First-principles data

Formula & Functional & Remark & Result \\
\hline
the reaction Mo(Cp)* → Mo(cyclo[CCHCHCHCH])* + H* on Mo(111) & r2SCAN+rVV10//rev-vdW-DF2 & the same calculation in rev-vdW-DF2 missed its lab check & intrinsic activation energy of the surface step, from the adsorbed reactant 1.29 eV \\
dissociation of adsorbed CH$_3$C(CH$_2$)OH into adsorbed CH$_3$C(CH)OH and H on Ru(10$\bar{1}$5) & RPBE//rev-vdW-DF2 & - & intrinsic activation energy of the surface step, from the adsorbed reactant 0.59 eV; transition-state energy relative to the gas-phase reactant -0.28 eV \\